DFT results

nordenskiöldine (CaSnB2O6)
functional: DD-r²SCANH with spin-orbit coupling
Eg^dir − Eg (DD-r2SCANH): 0.37 eV